Computed values

DFT (r2SCAN) predicts that trigonal NiRhBi2 (P-3m1) has a magnetic moment per atom of 0.00 μ_B/atom. the study of a defect (r²SCAN, against HSE06's band edges) gives interstitial Na in BeCdGe2As4 (I-4) a defect formation energy at mid-gap under the most favorable growth conditions of 1.56 eV and an interstitial formation energy at mid-gap (elemental reference) of 0.50 eV.